When orthorhombic GeSi2 [No. 44] is calculated with PBEsol, the lowest q = 0 optical phonon frequency ν_opt (minus sign if imaginary) is 97.11 1/cm. When a sheet of NbSe2 (niobium selenide) (on the lattice of MoSe2) is calculated with GFN1-xTB (tight binding), the lowest q = 0 optical phonon frequency ν_opt (minus sign if imaginary) is 107.7 1/cm. We ran SevenNet-0 (machine-learned potential) on tetragonal ordered Hg0.5Zn0.5F2 [No. 141] and found that its lowest q = 0 optical phonon frequency ν_opt (minus sign if imaginary) is -174.0 1/cm. When cubic Ag2O [No. 224] is calculated with PBEsol, the lowest q = 0 optical phonon frequency ν_opt (minus sign if imaginary) is 37.44 1/cm. When AgAu2Sn [Pmm2] is calculated with MACE-MPA-0 (machine-learned potential), the lowest q = 0 optical phonon frequency ν_opt (minus sign if imaginary) is 23.36 1/cm. When trigonal ZrSiCSn [No. 156] is calculated with PET-MAD-S 1.6 (machine-learned potential), the lowest q = 0 optical phonon frequency ν_opt (minus sign if imaginary) is -100.9 1/cm. When monoclinic ZrMo3N4 (zirconium molybdenum nitride) [No. 12] is calculated with PBEsol, the lowest q = 0 optical phonon frequency ν_opt (minus sign if imaginary) is -91.79 1/cm. When rhombohedral Sb [R-3m] (at 2 GPa) is calculated with PBE, the lowest q = 0 optical phonon frequency ν_opt (minus sign if imaginary) is 92.91 1/cm. We ran PET-OMAD-S (machine-learned potential) on rhombohedral ordered Sn0.5Ge0.25Si0.25 [No. 160] (at 1.5 GPa) and found that its lowest q = 0 optical phonon frequency ν_opt (minus sign if imaginary) is 37.83 1/cm. When hexagonal Cu-Co-Ni compound CuCo2Ni [No. 187] is calculated with EAM (force field), the lowest q = 0 optical phonon frequency ν_opt (minus sign if imaginary) is 85.14 1/cm. We ran PET-OMat-S (machine-learned potential) on HfSi3C2Ge2 [Pm] and found that its lowest q = 0 optical phonon frequency ν_opt (minus sign if imaginary) is 53.31 1/cm. We ran PBE on NiSi [Pmmn] (+1.5% biaxial strain in the (001) plane, other dimensions held) and found that its lowest q = 0 optical phonon frequency ν_opt (minus sign if imaginary) is 164.9 1/cm. When AlB2-type YB2 [No. 191] (+0.8% biaxial strain in the (0001) plane) is calculated with PBE, the lowest q = 0 optical phonon frequency ν_opt (minus sign if imaginary) is 346.8 1/cm. When NbP [I41md] (-1% uniaxial strain along [110]) is calculated with WC, the lowest q = 0 optical phonon frequency ν_opt (minus sign if imaginary) is 185.8 1/cm. We ran PBEsol on Pd3Fe [Pm-3m] (on the lattice of Ni3Fe) and found that its lowest q = 0 optical phonon frequency ν_opt (minus sign if imaginary) is 236.3 1/cm. We ran PBEsol on trigonal Sb5GaN4As2 [No. 157] and found that its lowest q = 0 optical phonon frequency ν_opt (minus sign if imaginary) is 37.33 1/cm. When orthorhombic WPtSi (tungsten platinum silicide) [No. 63] is calculated with MACE-MPA-0 (machine-learned potential) (remark: doubtful: it relaxed to a cell whose proportions differ from the given one's by over 8%), the lowest q = 0 optical phonon frequency ν_opt (minus sign if imaginary) is 29.64 1/cm. We ran r2SCAN on tiemannite (HgSe) (+4.5% biaxial strain in the (001) plane) and found that its lowest q = 0 optical phonon frequency ν_opt (minus sign if imaginary) is 99.14 1/cm. When rock-salt NbC (+0.75% biaxial strain in the (001) plane) is calculated with PBE, the lowest q = 0 optical phonon frequency ν_opt (minus sign if imaginary) is 497.9 1/cm. We ran r2SCAN on alpha2-Ti3Ga and found that its lowest q = 0 optical phonon frequency ν_opt (minus sign if imaginary) is 143.2 1/cm. We ran Stillinger-Weber (force field) on trigonal ordered Cd0.5Hg0.5Te [No. 156] (at 1 GPa) and found that its lowest q = 0 optical phonon frequency ν_opt (minus sign if imaginary) is 45.45 1/cm. We ran MACE-MPA-0 (machine-learned potential) on orthorhombic CrMnS2 (chromium manganese sulfide) [No. 44] and found that its lowest q = 0 optical phonon frequency ν_opt (minus sign if imaginary) is 87.25 1/cm. We ran PBE on anatase (TiO2) (-2% uniaxial strain along [110]) and found that its lowest q = 0 optical phonon frequency ν_opt (minus sign if imaginary) is 125.4 1/cm. We ran PBEsol on wurtzite InP [P63mc] (+1% biaxial strain in the (0001) plane) and found that its lowest q = 0 optical phonon frequency ν_opt (minus sign if imaginary) is 50.76 1/cm. We ran MACE-MPA-0+D3(BJ) (machine-learned potential) on chalcopyrite CuGaSe2 [I-42d] (+1.5% biaxial strain in the (001) plane) and found that its lowest q = 0 optical phonon frequency ν_opt (minus sign if imaginary) is 60.91 1/cm. When wurtzite CdS is calculated with PBE+D3(BJ), the lowest q = 0 optical phonon frequency ν_opt (minus sign if imaginary) is 41.12 1/cm. We ran PET-OMat-S (machine-learned potential) on tetragonal ZnIn2Te4 (zinc indium telluride) [No. 82] (at 6 GPa) and found that its lowest q = 0 optical phonon frequency ν_opt (minus sign if imaginary) is 42.68 1/cm. We ran PBE on trigonal ordered MgSe0.25Te0.75 [No. 156] (+1% biaxial strain in the (0001) plane) and found that its lowest q = 0 optical phonon frequency ν_opt (minus sign if imaginary) is 32.09 1/cm, its average ε∞ is 5.339 and its zero-frequency electronic refractive index (directional average) is 2.311. When orthorhombic Cu-Co-Pt-Ni compound CuCoPtNi [No. 47] is calculated with SevenNet-l3i5 (machine-learned potential), the lowest q = 0 optical phonon frequency ν_opt (minus sign if imaginary) is 99.29 1/cm. We ran PET-OMat-S (machine-learned potential) on Ba2SbVO6 [Amm2] and found that its lowest q = 0 optical phonon frequency ν_opt (minus sign if imaginary) is -119.9 1/cm. We ran PBEsol on tetragonal MoNbN2 (molybdenum niobium nitride) [No. 123] and found that its lowest q = 0 optical phonon frequency ν_opt (minus sign if imaginary) is -346.2 1/cm. When orthorhombic CdZnSnO4 (cadmium zinc tin oxide) [No. 26] is calculated with MACE-MPA-0+D3(BJ) (machine-learned potential) (remark: doubtful: it relaxed to a cell whose proportions differ from the given one's by over 8%), the lowest q = 0 optical phonon frequency ν_opt (minus sign if imaginary) is 31.05 1/cm.